First-principles data

polar o-ZrO2 with 6.25% of the cations replaced by Y and 1.56% of the O sites left vacant as compensation, in-plane lattice fixed to the polar phase's (001) plane at +2% biaxial strain, most stable orientation of this phase, one Zr30Y2O63 special quasirandom structure by r2SCAN (remark: not checked against measurements) => relative energy with respect to the ferroelectric Pca2_1 film -13.8 meV per formula unit
polar o-Hf0.5Zr0.5O2 with 3.12% of the cations replaced by Mg and 1.56% of the O sites left vacant as compensation, in-plane lattice fixed to the polar phase's (111) plane at +3% biaxial strain, most stable orientation of this phase, one Zr16Hf15MgO63 special quasirandom structure by LDA (remark: not checked against measurements) => relative energy with respect to the ferroelectric Pca2_1 film 0.0 meV per formula unit
polar o-HfO2 with 3.12% of the cations replaced by Mg and 1.56% of the O sites left vacant as compensation, in-plane lattice fixed to the polar phase's (111) plane at -1% biaxial strain, most stable orientation of this phase, one Hf31MgO63 special quasirandom structure by r2SCAN (remark: not checked against measurements) => relative energy with respect to the ferroelectric Pca2_1 film 0.0 meV per formula unit
antipolar orthorhombic (Pbca) HfO2 with Sr on 3.12% of the cation sites and compensating vacancies on 1.56% of the O sites, clamped to the polar phase's (001) plane at -3% biaxial strain, in its own lowest orientation, one quasi-random Hf31SrO63 cell by r2SCAN (remark: not checked against measurements) => relative energy with respect to the ferroelectric Pca2_1 film -88.2 meV per formula unit
antipolar orthorhombic (Pbca) HfO2 with Ba on 3.12% of the cation sites and compensating vacancies on 1.56% of the O sites, clamped to the polar phase's (001) plane at -3% biaxial strain, in its own lowest orientation, one quasi-random Hf31BaO63 cell by PBEsol (remark: not checked against measurements) => relative energy with respect to the ferroelectric Pca2_1 film -86.5 meV per formula unit
antipolar orthorhombic (Pbca) Hf0.5Zr0.5O2 with Ga on 6.25% of the cation sites and compensating vacancies on 1.56% of the O sites, clamped to the polar phase's (001) plane at -3% biaxial strain, in its own lowest orientation, one quasi-random Hf15Zr15Ga2O63 cell by HSE06 on r²SCAN+rVV10 geometries (remark: not checked against measurements) => relative energy with respect to the ferroelectric Pca2_1 film -68.6 meV per formula unit
titanium-doped ZrO2, antipolar orthorhombic phase (Pbca), dopant concentration 6.25% of cation sites, in-plane lattice fixed to the polar phase's (111) plane at -3% biaxial strain, most stable orientation of this phase, one Zr30Ti2O64 special quasirandom structure by PBEsol (remark: not checked against measurements) => relative energy with respect to the ferroelectric Pca2_1 film -21.9 meV per formula unit
HfO2 (Pbcn, SG 60), in-plane cell vectors of the polar phase's (001) plane scaled by -3% biaxial strain, own orientation of lowest energy by r²SCAN+rVV10 (remark: not checked against measurements) => relative energy with respect to the ferroelectric Pca2_1 film -5.7 meV per formula unit
cerium-doped HfO2, antipolar orthorhombic phase (Pbca), dopant concentration 6.25% of cation sites, in-plane lattice fixed to the polar phase's (111) plane at +1% biaxial strain, most stable orientation of this phase, one Hf30Ce2O64 special quasirandom structure by HSE06 on r²SCAN+rVV10 geometries (remark: not checked against measurements) => relative energy with respect to the ferroelectric Pca2_1 film -6.5 meV per formula unit
antipolar orthorhombic (Pbca) ZrO2 with Si on 6.25% of the cation sites, clamped to the polar phase's (111) plane at +1% biaxial strain, in its own lowest orientation, one quasi-random Zr30Si2O64 cell by PBEsol (remark: not checked against measurements; the polar phase is strongly distorted) => relative energy with respect to the ferroelectric Pca2_1 film 38.6 meV per formula unit
ZrO2:Ca (3.12 cat%) in the monoclinic P21/c phase with compensating V_O on 1.56% of sites, in-plane lattice fixed to the polar phase's (001) plane at +3% biaxial strain, most stable orientation of this phase, one Zr31CaO63 special quasirandom structure by LDA (remark: not checked against measurements) => relative energy with respect to the ferroelectric Pca2_1 film -100.0 meV per formula unit
antipolar orthorhombic (Pbca) Hf0.5Zr0.5O2 with Sc on 6.25% of the cation sites and compensating vacancies on 1.56% of the O sites, clamped to the polar phase's (111) plane at -2% biaxial strain, in its own lowest orientation, one quasi-random Hf15Zr15Sc2O63 cell by r²SCAN+rVV10 (remark: not checked against measurements) => relative energy with respect to the ferroelectric Pca2_1 film -18.1 meV per formula unit
antipolar Pbca phase of ZrO2 with Sr substituted on 3.12% of the cation sites and 1.56% of the O sites vacant for charge compensation, in-plane lattice fixed to the polar phase's (001) plane at -1% biaxial strain, most stable orientation of this phase, one Zr31SrO63 special quasirandom structure by PBEsol (remark: not checked against measurements) => relative energy with respect to the ferroelectric Pca2_1 film -15.2 meV per formula unit
polar o-ZrO2 with 3.12% of the cations replaced by Ba and 1.56% of the O sites left vacant as compensation, in-plane lattice fixed to the polar phase's (001) plane at -2% biaxial strain, most stable orientation of this phase, one Zr31BaO63 special quasirandom structure by LDA (remark: not checked against measurements) => relative energy with respect to the ferroelectric Pca2_1 film -23.3 meV per formula unit
monoclinic (P21/c) Hf0.5Zr0.5O2 with Ge on 6.25% of the cation sites, clamped to the polar phase's (111) plane at 0% biaxial strain, in its own lowest orientation, one quasi-random Hf15Zr15Ge2O64 cell by LDA (remark: not checked against measurements; the monoclinic phase is strongly distorted) => relative energy with respect to the ferroelectric Pca2_1 film 28.6 meV per formula unit
polar o-HfO2 with 3.12% of the cations replaced by Ca and 1.56% of the O sites left vacant as compensation, in-plane lattice fixed to the polar phase's (001) plane at +1% biaxial strain, most stable orientation of this phase, one Hf31CaO63 special quasirandom structure by PBEsol (remark: not checked against measurements) => relative energy with respect to the ferroelectric Pca2_1 film -5.5 meV per formula unit
polar o-ZrO2 with 6.25% of the cations replaced by Sc and 1.56% of the O sites left vacant as compensation, in-plane lattice fixed to the polar phase's (111) plane at +2% biaxial strain, most stable orientation of this phase, one Zr30Sc2O63 special quasirandom structure by HSE06 on r²SCAN+rVV10 geometries (remark: not checked against measurements) => relative energy with respect to the ferroelectric Pca2_1 film 0.0 meV per formula unit
t-phase Hf0.5Zr0.5O2 (P42/nmc) with 6.25% Gd (cation-site basis) and 1.56% compensating O vacancies (O-site basis), in-plane lattice fixed to the polar phase's (111) plane at -3% biaxial strain, most stable orientation of this phase, one Hf15Zr15Gd2O63 special quasirandom structure by PBEsol (remark: the same calculation in r2SCAN+rVV10 missed its lab check; the tetragonal cell is distorted, and is tetragonal only on average) => relative energy with respect to the ferroelectric Pca2_1 film -40.3 meV per formula unit
titanium-doped Hf0.5Zr0.5O2, monoclinic P21/c polymorph, 6.25% cation-site doping, in-plane lattice fixed to the polar phase's (001) plane at -3% biaxial strain, most stable orientation of this phase, one Hf15Zr15Ti2O64 special quasirandom structure by r2SCAN (remark: not checked against measurements) => relative energy with respect to the ferroelectric Pca2_1 film -53.3 meV per formula unit
polar o-ZrO2 with 6.25% of the cations replaced by Al and 1.56% of the O sites left vacant as compensation, in-plane lattice fixed to the polar phase's (001) plane at 0% biaxial strain, most stable orientation of this phase, one Zr30Al2O63 special quasirandom structure by r2SCAN (remark: not checked against measurements) => relative energy with respect to the ferroelectric Pca2_1 film 0.0 meV per formula unit
t-phase Hf0.5Zr0.5O2 (P42/nmc) with 6.25% Y (cation-site basis) and 1.56% compensating O vacancies (O-site basis), in-plane lattice fixed to the polar phase's (001) plane at +2% biaxial strain, most stable orientation of this phase, one Hf15Zr15Y2O63 special quasirandom structure by r²SCAN+rVV10 (remark: this method missed its lab check; the tetragonal cell is distorted, and is tetragonal only on average) => relative energy with respect to the ferroelectric Pca2_1 film -13.8 meV per formula unit
antipolar Pbca phase of ZrO2 with Gd substituted on 6.25% of the cation sites and 1.56% of the O sites vacant for charge compensation, in-plane lattice fixed to the polar phase's (001) plane at +2% biaxial strain, most stable orientation of this phase, one Zr30Gd2O63 special quasirandom structure by PBEsol (remark: not checked against measurements) => relative energy with respect to the ferroelectric Pca2_1 film -15.3 meV per formula unit
antipolar Pbca phase of Hf0.5Zr0.5O2 with La substituted on 6.25% of the cation sites and 1.56% of the O sites vacant for charge compensation, in-plane lattice fixed to the polar phase's (111) plane at +2% biaxial strain, most stable orientation of this phase, one Hf15Zr15La2O63 special quasirandom structure by r2SCAN (remark: not checked against measurements) => relative energy with respect to the ferroelectric Pca2_1 film -8.9 meV per formula unit
ZrO2:Mg (3.12 cat%) in the monoclinic P21/c phase with compensating V_O on 1.56% of sites, in-plane lattice fixed to the polar phase's (111) plane at 0% biaxial strain, most stable orientation of this phase, one Zr31MgO63 special quasirandom structure by r2SCAN (remark: not checked against measurements; the monoclinic phase is strongly distorted) => relative energy with respect to the ferroelectric Pca2_1 film 25.5 meV per formula unit